Computed values

[RPBE + defect scattering theory] TiSi (titanium monosilicide) [Pnma, orthorhombic], Cu on the Si site (remark: not checked against measurements; only the initial slope, as a whole at.% may add far less; may not be converged with the cell's size): orientationally averaged specific residual resistivity (dilute limit) = 55.7 μΩ cm per at.%
[r2SCAN on r2SCAN+rVV10 geometries] freestanding HfO₂ membrane with (1̄11) faces and 5 cation layers, derived from the monoclinic P21/c polymorph, HF coverage of 4 per 44 Å² on each side (remark: not checked against measurements): surface formation energy (mean of both faces, relative to the crystal and free HF at 0 K) = -1.12 J/m^2, relative energy ΔE taking the bulk m-phase (P21/c) and isolated HF at 0 K as zero = -304.2 meV per cation, ΔE_ads per HF vs. the bare slab (exothermic if negative) = -1.619 eV
[RPBE on r2SCAN+rVV10 geometries] single Mg atom on free-standing ML 1H-WSe₂ with one empty Se column (remark: not checked against measurements): through-sheet diffusion barrier from where the atom lands = 2.83 eV
[DFT-HSE06] an O vacancy with added NH near the interface of amorphous HfO2 on amorphous InGaZn4O7, 0.2 Å into the amorphous HfO2 from interface 1 (remark: one site in one model; the passivant doesn't stay bonded at the defect): total spin moment in charge state +1 = 1 μB, highest Hirshfeld atomic spin density, on N, q = +1 = 0.75 μB